Relaxed structures from a DFT study of Mn on Au's site at the 1/2⟨110⟩ edge dislocation in Au (Fm-3m)

They can include metastable forms and reference structures, such as a clean host or a free molecule. Learned potentials proposed many of the starting structures, and made any amorphous part.

The defect in the dipole's cell (Au743Mn, net moment 4.1 μB), relaxed in PBEsol with the first 504 atoms held:
744
Lattice="45.2454 0 0 0.075 28.1256 2.5003 0 0 10.0012" pbc="T T T"
Au 8.725 1.284 0.74
Au 23.876 1.319 0.722
Au 11.742 1.388 0.701
Au 14.77 1.437 0.68
Au 17.816 1.442 0.676
Au 20.855 1.407 0.688
Au 2.397 7.917 0.72
Au 5.265 8.04 0.729
Au 32.926 0.916 0.844
Au 2.692 1.002 0.824
Au 29.917 1.037 0.81
Au 5.706 1.143 0.784
Au 26.898 1.184 0.766
Au 8.085 8.195 0.786
Au 24.631 8.24 0.828
Au 35.927 0.839 0.863
Au 38.932 0.809 0.869
Au 41.935 0.827 0.868
Au 44.934 0.892 0.854
Au 10.857 8.327 0.906
Au 21.872 8.342 0.965
Au 19.122 8.338 1.106
Au 13.607 8.359 1.054
Au 16.362 8.323 1.15
Au 13.216 3.692 1.431
Au 16.287 3.703 1.404
Au 19.368 3.695 1.414
Au 7.133 3.493 1.539
Au 25.469 3.533 1.517
Au 10.166 3.622 1.484
Au 22.427 3.647 1.46
Au 37.453 3.122 1.637
Au 40.42 3.116 1.639
Au 1.121 3.234 1.616
Au 34.482 3.171 1.627
Au 43.388 3.154 1.634
Au 31.498 3.261 1.604
Au 4.117 3.352 1.584
Au 28.494 3.389 1.567
Au 3.706 10.35 1.588
Au 6.524 10.511 1.628
Au 9.333 10.673 1.691
Au 23.378 10.706 1.72
Au 3.58 17.543 1.659
Au 6.395 17.71 1.705
Au 9.23 17.838 1.727
Au 12.082 17.915 1.736
Au 14.941 17.947 1.742
Au 17.8 17.95 1.741
Au 20.657 17.926 1.733
Au 23.508 17.863 1.718
Au 12.148 10.764 1.77
Au 14.959 10.774 1.836
Au 17.758 10.766 1.849
Au 20.563 10.766 1.799
Au 14.734 5.961 2.128
Au 17.836 5.956 2.11
Au 11.62 5.932 2.216
Au 20.948 5.943 2.174
Au 27.104 5.74 2.337
Au 8.536 5.837 2.303
Au 24.056 5.868 2.272
Au 44.818 5.5 2.414
Au 2.53 5.586 2.391
Au 5.511 5.705 2.356
Au 2.242 12.672 2.435
Au 22.379 27.209 2.439
Au 13.37 27.258 2.431
Au 16.373 27.289 2.425
Au 19.377 27.273 2.427
Au 5.064 12.825 2.466
Au 7.881 12.995 2.504
Au 10.707 13.117 2.546
Au 2.024 19.863 2.49
Au 4.35 26.916 2.527
Au 28.402 26.956 2.511
Au 7.366 27.061 2.485
Au 25.385 27.099 2.469
Au 10.372 27.181 2.451
Au 22.01 13.134 2.558
Au 13.537 13.169 2.586
Au 16.361 13.175 2.608
Au 19.182 13.169 2.596
Au 4.832 20.02 2.564
Au 7.691 20.152 2.58
Au 10.581 20.245 2.574
Au 25.055 20.183 2.568
Au 13.479 20.298 2.568
Au 16.376 20.317 2.565
Au 19.271 20.307 2.564
Au 22.166 20.265 2.566
Au 34.444 26.711 2.595
Au 37.478 26.663 2.615
Au 40.525 26.657 2.618
Au 43.558 26.692 2.604
Au 1.331 26.782 2.569
Au 31.423 26.814 2.557
Au 10.233 1.343 3.22
Au 25.387 1.255 3.243
Au 13.253 1.419 3.188
Au 16.292 1.444 3.176
Au 19.338 1.43 3.18
Au 22.366 1.37 3.203
Au 0.952 7.87 3.223
Au 3.836 7.973 3.221
Au 6.682 8.115 3.25
Au 1.189 0.941 3.341
Au 31.423 0.972 3.329
Au 4.198 1.07 3.305
Au 28.408 1.109 3.289
Au 7.216 1.216 3.263
Au 26.023 8.162 3.279
Au 9.475 8.27 3.34
Au 3.63 15.142 3.306
Au 6.448 15.313 3.343
Au 37.429 0.818 3.367
Au 40.434 0.812 3.369
Au 34.427 0.872 3.356
Au 43.435 0.854 3.363
Au 23.248 8.304 3.393
Au 9.273 15.454 3.371
Au 12.109 15.536 3.394
Au 20.619 15.545 3.396
Au 23.454 15.48 3.37
Au 14.947 15.566 3.411
Au 17.783 15.567 3.412
Au 6.047 22.423 3.434
Au 9.021 22.534 3.402
Au 26.699 22.46 3.42
Au 11.973 22.612 3.381
Au 20.78 22.63 3.375
Au 23.728 22.563 3.391
Au 14.911 22.654 3.371
Au 17.844 22.66 3.369
Au 12.233 8.358 3.48
Au 20.498 8.352 3.541
Au 3.036 22.29 3.481
Au 14.983 8.34 3.616
Au 17.743 8.322 3.647
Au 45.214 22.181 3.556
Au 14.748 3.701 3.913
Au 17.829 3.701 3.905
Au 20.9 3.68 3.934
Au 26.984 3.461 4.044
Au 8.648 3.562 4.013
Au 23.95 3.597 3.988
Au 11.689 3.666 3.956
Au 35.969 3.141 4.133
Au 38.937 3.113 4.139
Au 41.903 3.13 4.138
Au 32.992 3.211 4.118
Au 44.876 3.189 4.128
Au 2.616 3.289 4.102
Au 29.999 3.321 4.088
Au 5.622 3.421 4.063
Au 2.288 10.285 4.078
Au 5.117 10.426 4.105
Au 7.929 10.596 4.157
Au 24.784 10.642 4.183
Au 10.74 10.73 4.23
Au 4.986 17.629 4.186
Au 7.81 17.78 4.218
Au 24.928 17.812 4.209
Au 10.655 17.883 4.233
Au 13.511 17.936 4.24
Au 19.228 17.942 4.238
Au 22.084 17.901 4.227
Au 16.371 17.952 4.243
Au 4.433 24.638 4.248
Au 28.315 24.678 4.233
Au 7.445 24.777 4.207
Au 25.305 24.813 4.193
Au 10.434 24.886 4.177
Au 22.317 24.912 4.167
Au 13.409 24.956 4.161
Au 16.376 24.985 4.156
Au 19.343 24.97 4.157
Au 21.971 10.748 4.261
Au 13.555 10.776 4.307
Au 19.159 10.769 4.331
Au 1.404 24.503 4.301
Au 16.359 10.767 4.351
Au 43.604 24.415 4.355
Au 16.286 5.958 4.608
Au 19.389 5.955 4.633
Au 22.508 5.913 4.725
Au 13.179 5.955 4.667
Au 7.017 5.772 4.833
Au 25.588 5.808 4.809
Au 10.07 5.893 4.764
Au 1.049 5.539 4.904
Au 43.346 5.471 4.921
Au 4.016 5.642 4.875
Au 28.608 5.674 4.86
Au 11.871 27.226 4.939
Au 20.878 27.247 4.931
Au 14.871 27.28 4.927
Au 17.875 27.287 4.926
Au 3.654 12.743 4.95
Au 6.472 12.912 4.985
Au 9.293 13.065 5.025
Au 23.424 13.094 5.036
Au 3.421 19.942 5.036
Au 2.84 26.845 5.049
Au 29.913 26.883 5.034
Au 5.859 26.99 5.006
Au 26.892 27.03 4.989
Au 8.871 27.126 4.967
Au 23.88 27.16 4.952
Au 12.122 13.151 5.067
Au 14.95 13.175 5.101
Au 17.771 13.173 5.106
Au 20.595 13.158 5.079
Au 6.256 20.09 5.077
Au 9.134 20.204 5.078
Au 23.612 20.23 5.068
Au 12.03 20.277 5.071
Au 14.928 20.312 5.066
Au 17.823 20.316 5.064
Au 20.719 20.291 5.065
Au 35.959 26.681 5.108
Au 39.002 26.655 5.119
Au 42.045 26.668 5.114
Au 45.068 26.729 5.089
Au 32.934 26.756 5.078
Au 8.725 1.284 5.741
Au 23.876 1.319 5.722
Au 11.742 1.388 5.702
Au 14.77 1.437 5.68
Au 17.816 1.442 5.676
Au 20.855 1.407 5.689
Au 2.397 7.917 5.721
Au 5.265 8.04 5.729
Au 32.926 0.916 5.845
Au 2.692 1.002 5.825
Au 29.917 1.037 5.81
Au 5.706 1.143 5.785
Au 26.898 1.184 5.767
Au 8.085 8.195 5.787
Au 24.631 8.24 5.829
Au 5.039 15.228 5.826
Au 35.927 0.839 5.863
Au 38.932 0.809 5.869
Au 41.935 0.827 5.868
Au 44.934 0.892 5.855
Au 10.857 8.327 5.907
Au 7.859 15.39 5.858
Au 10.69 15.503 5.884
Au 22.037 15.52 5.884
Au 13.528 15.556 5.904
Au 16.365 15.569 5.914
Au 19.2 15.56 5.907
Au 7.538 22.482 5.917
Au 25.21 22.516 5.904
Au 10.499 22.578 5.89
Au 13.443 22.638 5.875
Au 19.311 22.649 5.871
Au 22.252 22.601 5.881
Au 16.378 22.661 5.87
Au 21.872 8.342 5.966
Au 1.511 22.229 6.014
Au 4.548 22.358 5.955
Au 19.122 8.338 6.106
Au 13.607 8.359 6.054
Au 16.362 8.323 6.15
Au 13.216 3.692 6.431
Au 16.287 3.703 6.404
Au 19.368 3.695 6.415
Au 7.133 3.493 6.54
Au 25.469 3.533 6.517
Au 10.166 3.622 6.485
Au 22.427 3.648 6.46
Au 37.453 3.122 6.637
Au 40.42 3.116 6.64
Au 1.121 3.234 6.617
Au 34.482 3.171 6.628
Au 43.388 3.154 6.635
Au 31.498 3.261 6.605
Au 4.117 3.352 6.585
Au 28.494 3.389 6.568
Au 3.706 10.35 6.589
Au 6.524 10.511 6.628
Au 9.333 10.673 6.692
Au 23.378 10.706 6.721
Au 3.58 17.543 6.66
Au 6.395 17.71 6.705
Au 9.23 17.838 6.727
Au 12.082 17.915 6.737
Au 14.941 17.947 6.742
Au 17.8 17.95 6.742
Au 20.657 17.926 6.733
Au 23.508 17.863 6.719
Au 5.942 24.71 6.727
Au 26.807 24.749 6.711
Au 8.942 24.836 6.69
Au 11.923 24.926 6.667
Au 20.829 24.947 6.661
Au 23.809 24.867 6.678
Au 14.893 24.976 6.658
Au 17.859 24.983 6.656
Au 12.148 10.764 6.77
Au 14.959 10.774 6.837
Au 17.758 10.766 6.85
Au 20.563 10.766 6.8
Au 45.129 24.45 6.829
Au 2.92 24.567 6.774
Au 29.828 24.605 6.759
Au 14.734 5.961 7.129
Au 17.836 5.956 7.11
Au 11.62 5.933 7.217
Au 20.948 5.943 7.175
Au 27.104 5.74 7.338
Au 8.536 5.837 7.304
Au 24.056 5.868 7.272
Au 44.818 5.5 7.414
Au 2.53 5.586 7.392
Au 5.511 5.705 7.356
Au 2.242 12.672 7.436
Au 22.379 27.209 7.44
Au 13.37 27.258 7.432
Au 16.373 27.289 7.426
Au 19.377 27.273 7.427
Au 5.064 12.825 7.467
Au 7.881 12.995 7.505
Au 10.707 13.117 7.547
Au 2.024 19.863 7.491
Au 4.35 26.916 7.527
Au 28.402 26.956 7.511
Au 7.366 27.061 7.486
Au 25.385 27.099 7.47
Au 10.372 27.181 7.452
Au 22.01 13.134 7.559
Au 13.537 13.169 7.587
Au 16.361 13.175 7.608
Au 19.182 13.169 7.597
Au 4.832 20.02 7.564
Au 7.691 20.152 7.581
Au 10.581 20.245 7.575
Au 25.055 20.183 7.569
Au 13.479 20.298 7.568
Au 16.376 20.317 7.565
Au 19.271 20.307 7.565
Au 22.166 20.265 7.567
Au 34.444 26.711 7.596
Au 37.478 26.663 7.616
Au 40.525 26.657 7.619
Au 43.558 26.692 7.604
Au 1.331 26.782 7.57
Au 31.423 26.814 7.557
Au 10.233 1.343 8.22
Au 25.387 1.255 8.244
Au 13.253 1.419 8.188
Au 16.292 1.444 8.177
Au 19.338 1.43 8.18
Au 22.366 1.37 8.203
Au 0.952 7.87 8.224
Au 3.836 7.973 8.222
Au 1.189 0.941 8.341
Au 31.423 0.972 8.329
Au 4.198 1.07 8.306
Au 28.408 1.109 8.289
Au 7.216 1.216 8.263
Au 6.682 8.115 8.25
Au 26.023 8.162 8.279
Au 9.475 8.27 8.34
Au 3.63 15.142 8.307
Au 6.448 15.313 8.344
Au 37.429 0.818 8.367
Au 40.434 0.812 8.37
Au 34.427 0.872 8.356
Au 43.435 0.854 8.364
Au 23.248 8.304 8.393
Au 9.273 15.454 8.372
Au 12.109 15.536 8.395
Au 20.619 15.545 8.397
Au 23.454 15.48 8.37
Au 14.947 15.566 8.411
Au 17.783 15.567 8.413
Au 6.047 22.423 8.435
Au 9.021 22.534 8.402
Au 26.699 22.46 8.421
Au 11.973 22.612 8.381
Au 20.78 22.63 8.375
Au 23.728 22.563 8.391
Au 14.911 22.654 8.372
Au 17.844 22.66 8.37
Au 12.233 8.358 8.481
Au 20.498 8.352 8.541
Au 3.036 22.29 8.481
Au 14.983 8.34 8.616
Au 17.743 8.322 8.647
Au 45.214 22.181 8.557
Au 14.749 3.701 8.913
Au 17.829 3.701 8.905
Au 20.9 3.68 8.934
Au 26.984 3.461 9.044
Au 8.648 3.562 9.013
Au 23.95 3.597 8.989
Au 11.689 3.666 8.957
Au 35.969 3.141 9.134
Au 38.937 3.113 9.139
Au 41.903 3.13 9.139
Au 32.992 3.211 9.118
Au 44.876 3.189 9.128
Au 2.616 3.289 9.102
Au 29.999 3.321 9.088
Au 5.622 3.421 9.064
Au 2.288 10.285 9.078
Au 5.117 10.426 9.106
Au 7.928 10.596 9.157
Au 24.784 10.642 9.183
Au 10.74 10.73 9.23
Au 4.986 17.629 9.186
Au 7.81 17.78 9.219
Au 24.928 17.812 9.209
Au 10.655 17.883 9.233
Au 13.511 17.936 9.24
Au 19.228 17.942 9.238
Au 22.084 17.901 9.227
Au 16.371 17.952 9.243
Au 4.433 24.638 9.249
Au 28.315 24.678 9.234
Au 7.445 24.777 9.207
Au 25.305 24.813 9.193
Au 10.434 24.886 9.177
Au 22.317 24.912 9.168
Au 13.409 24.956 9.161
Au 16.376 24.985 9.156
Au 19.343 24.97 9.158
Au 21.971 10.748 9.261
Au 13.555 10.776 9.308
Au 19.159 10.769 9.332
Au 1.404 24.503 9.301
Au 16.359 10.767 9.352
Au 43.604 24.415 9.355
Au 16.286 5.958 9.609
Au 19.389 5.955 9.633
Au 22.508 5.913 9.726
Au 13.179 5.955 9.667
Au 7.017 5.772 9.833
Au 25.588 5.808 9.81
Au 10.07 5.893 9.765
Au 1.049 5.539 9.905
Au 43.346 5.471 9.921
Au 4.016 5.642 9.875
Au 28.608 5.674 9.86
Au 11.871 27.226 9.94
Au 20.878 27.247 9.932
Au 14.871 27.28 9.928
Au 17.875 27.287 9.926
Au 3.654 12.743 9.951
Au 6.472 12.912 9.985
Au 9.293 13.065 10.026
Au 23.424 13.094 10.037
Au 3.421 19.942 10.036
Au 2.84 26.845 10.049
Au 29.913 26.883 10.034
Au 5.859 26.99 10.006
Au 26.892 27.03 9.989
Au 8.871 27.126 9.967
Au 23.88 27.16 9.953
Au 12.122 13.151 10.068
Au 14.95 13.175 10.101
Au 17.771 13.173 10.107
Au 20.595 13.158 10.08
Au 6.256 20.09 10.078
Au 9.134 20.204 10.079
Au 23.612 20.23 10.069
Au 12.03 20.277 10.071
Au 14.928 20.312 10.066
Au 17.823 20.316 10.065
Au 20.719 20.291 10.066
Au 35.959 26.681 10.109
Au 39.002 26.655 10.119
Au 42.045 26.668 10.114
Au 45.068 26.729 10.089
Au 32.934 26.756 10.078
Au 5.039 15.228 10.826
Au 7.859 15.39 10.859
Au 10.69 15.503 10.884
Au 22.037 15.52 10.884
Au 13.528 15.556 10.905
Au 16.365 15.569 10.915
Au 19.2 15.56 10.907
Au 7.538 22.482 10.917
Au 25.21 22.516 10.904
Au 10.499 22.578 10.89
Au 13.443 22.638 10.875
Au 19.311 22.649 10.872
Au 22.252 22.601 10.882
Au 16.378 22.661 10.87
Au 1.511 22.229 11.014
Au 4.548 22.358 10.956
Au 5.941 24.71 11.727
Au 26.807 24.749 11.712
Au 8.942 24.836 11.691
Au 11.923 24.926 11.668
Au 20.829 24.947 11.661
Au 23.809 24.867 11.679
Au 14.893 24.976 11.658
Au 17.859 24.983 11.656
Au 45.129 24.45 11.829
Au 2.92 24.567 11.774
Au 29.828 24.605 11.759
Au 36.06 7.808 0.726
Au 38.952 7.786 0.729
Au 41.849 7.792 0.729
Au 44.748 7.835 0.726
Au 30.281 7.947 0.721
Au 33.167 7.858 0.722
Au 27.43 8.082 0.746
Au 37.536 10.167 1.549
Au 40.395 10.148 1.55
Au 0.866 10.234 1.57
Au 34.687 10.201 1.558
Au 43.255 10.17 1.56
Au 31.836 10.263 1.573
Au 29.004 10.393 1.602
Au 26.19 10.561 1.65
Au 0.769 17.392 1.59
Au 31.98 17.418 1.589
Au 29.166 17.582 1.653
Au 26.347 17.746 1.696
Au 38.998 19.773 2.144
Au 36.242 19.737 2.215
Au 41.754 19.742 2.213
Au 38.943 5.439 2.424
Au 33.066 5.52 2.404
Au 36.01 5.462 2.418
Au 41.877 5.451 2.424
Au 30.102 5.614 2.378
Au 38.983 12.527 2.382
Au 41.814 12.536 2.389
Au 33.305 12.596 2.415
Au 36.147 12.586 2.366
Au 44.653 12.575 2.41
Au 30.478 12.711 2.441
Au 44.504 19.749 2.359
Au 33.493 19.768 2.362
Au 27.657 12.873 2.475
Au 24.838 13.035 2.515
Au 30.728 19.897 2.487
Au 27.917 20.057 2.554
Au 34.613 7.827 3.223
Au 37.506 7.792 3.226
Au 40.401 7.783 3.23
Au 43.299 7.809 3.229
Au 31.721 7.895 3.221
Au 28.849 8.01 3.228
Au 37.561 14.936 3.16
Au 40.389 14.923 3.185
Au 43.218 14.934 3.223
Au 34.768 14.955 3.197
Au 0.806 15.002 3.264
Au 31.931 15.034 3.257
Au 29.106 15.185 3.306
Au 26.285 15.354 3.34
Au 32.774 22.209 3.545
Au 29.709 22.327 3.466
Au 35.89 22.143 3.64
Au 38.995 22.141 3.691
Au 42.099 22.135 3.651
Au 38.99 17.33 3.947
Au 36.192 17.336 3.991
Au 41.792 17.319 3.976
Au 38.966 10.148 4.051
Au 33.26 10.219 4.067
Au 36.111 10.173 4.052
Au 41.825 10.156 4.056
Au 44.684 10.196 4.064
Au 30.418 10.322 4.087
Au 27.595 10.475 4.123
Au 44.606 17.345 4.05
Au 33.382 17.367 4.053
Au 2.176 17.46 4.127
Au 30.568 17.497 4.123
Au 27.757 17.669 4.177
Au 34.394 24.434 4.345
Au 31.345 24.537 4.288
Au 37.456 24.4 4.386
Au 40.539 24.395 4.389
Au 37.617 19.771 4.665
Au 40.377 19.765 4.662
Au 34.865 19.75 4.79
Au 43.13 19.733 4.784
Au 37.477 5.446 4.922
Au 40.409 5.439 4.926
Au 34.54 5.486 4.912
Au 31.587 5.562 4.893
Au 37.559 12.544 4.874
Au 40.394 12.532 4.884
Au 43.232 12.549 4.899
Au 0.825 12.616 4.923
Au 31.893 12.65 4.929
Au 34.727 12.574 4.891
Au 0.638 19.794 4.93
Au 32.113 19.825 4.93
Au 29.068 12.788 4.958
Au 26.249 12.959 4.995
Au 29.329 19.98 5.029
Au 26.491 20.125 5.065
Au 36.06 7.801 5.727
Au 38.953 7.782 5.729
Au 41.849 7.792 5.73
Au 44.748 7.835 5.727
Au 30.281 7.948 5.722
Au 33.165 7.854 5.723
Au 27.43 8.082 5.746
Au 36.164 14.937 5.706
Au 38.982 14.924 5.688
Au 41.802 14.924 5.705
Au 33.34 14.985 5.745
Au 44.635 14.959 5.743
Au 2.219 15.064 5.786
Au 30.517 15.103 5.786
Au 27.695 15.272 5.823
Au 24.871 15.425 5.856
Au 28.198 22.395 5.941
Au 31.233 22.262 6
Au 43.657 22.15 6.107
Au 34.331 22.172 6.095
Au 37.444 22.143 6.178
Au 40.545 22.136 6.181
Au 34.787 17.334 6.525
Au 37.592 17.325 6.465
Au 40.39 17.324 6.453
Au 43.198 17.323 6.511
Au 40.395 10.149 6.554
Au 0.865 10.234 6.571
Au 34.684 10.189 6.559
Au 37.539 10.156 6.551
Au 43.255 10.171 6.56
Au 31.837 10.265 6.577
Au 29.004 10.393 6.602
Au 0.77 17.392 6.59
Au 31.973 17.422 6.59
Au 26.19 10.561 6.651
Au 29.164 17.583 6.654
Au 26.346 17.746 6.696
Au 32.867 24.478 6.817
Au 35.922 24.41 6.872
Au 38.998 24.396 6.893
Au 42.074 24.398 6.877
Au 38.996 19.778 7.144
Au 36.24 19.749 7.22
Au 41.754 19.744 7.214
Au 38.942 5.438 7.426
Au 41.877 5.45 7.424
Au 33.067 5.52 7.405
Au 36.01 5.461 7.42
Au 30.101 5.614 7.378
Au 36.143 12.545 7.38
Au 38.974 12.535 7.381
Au 41.812 12.536 7.39
Au 33.312 12.604 7.415
Au 44.652 12.575 7.411
Au 30.479 12.711 7.442
Au 44.505 19.749 7.359
Au 33.493 19.775 7.363
Au 27.659 12.873 7.476
Au 24.838 13.035 7.515
Au 30.727 19.898 7.488
Au 27.916 20.057 7.554
Au 34.613 7.828 8.226
Au 37.506 7.793 8.229
Au 40.402 7.781 8.23
Au 43.298 7.809 8.229
Au 31.72 7.894 8.221
Au 28.85 8.01 8.229
Au 37.561 14.926 8.221
Au 40.389 14.922 8.201
Au 43.218 14.934 8.221
Au 34.768 14.95 8.258
Au 0.805 15.002 8.266
Au 31.93 15.035 8.273
Au 29.105 15.184 8.305
Au 26.285 15.354 8.341
Au 32.773 22.21 8.543
Au 29.708 22.328 8.467
Au 35.889 22.145 8.646
Au 38.994 22.14 8.692
Au 42.099 22.136 8.652
Au 38.995 17.338 8.945
Au 36.19 17.3 9.005
Au 41.793 17.319 8.977
Au 33.26 10.223 9.067
Au 36.112 10.181 9.059
Au 38.965 10.153 9.052
Au 41.824 10.156 9.056
Au 44.683 10.196 9.065
Au 30.419 10.323 9.087
Au 27.595 10.475 9.124
Au 44.608 17.345 9.051
Au 33.374 17.376 9.052
Au 2.176 17.46 9.128
Au 30.567 17.497 9.126
Au 27.756 17.669 9.178
Au 34.393 24.433 9.347
Au 31.346 24.536 9.289
Au 37.456 24.399 9.388
Au 40.538 24.395 9.391
Au 37.615 19.761 9.668
Au 40.377 19.768 9.664
Au 34.868 19.741 9.791
Au 43.129 19.734 9.784
Au 37.477 5.447 9.923
Au 40.409 5.441 9.926
Au 34.54 5.488 9.913
Au 31.588 5.563 9.894
Au 40.389 12.534 9.883
Au 0.824 12.615 9.923
Au 34.74 12.603 9.907
Au 37.546 12.576 9.887
Au 43.231 12.55 9.9
Au 31.897 12.65 9.927
Au 0.638 19.794 9.931
Au 32.114 19.827 9.933
Au 29.069 12.788 9.959
Au 26.249 12.959 9.995
Au 29.329 19.98 10.029
Au 26.491 20.125 10.066
Mn 36.165 14.942 10.705
Au 38.947 14.924 10.688
Au 41.805 14.923 10.705
Au 33.376 14.978 10.744
Au 44.638 14.959 10.744
Au 2.221 15.065 10.787
Au 30.514 15.102 10.786
Au 27.692 15.272 10.825
Au 24.869 15.425 10.856
Au 28.198 22.395 10.942
Au 31.232 22.263 11.001
Au 43.658 22.15 11.107
Au 34.328 22.166 11.095
Au 37.444 22.137 11.179
Au 40.547 22.137 11.183
Au 34.8 17.302 11.511
Au 37.582 17.294 11.456
Au 40.385 17.321 11.454
Au 43.197 17.321 11.51
Au 32.868 24.476 11.818
Au 35.922 24.408 11.871
Au 38.997 24.395 11.893
Au 42.075 24.399 11.878
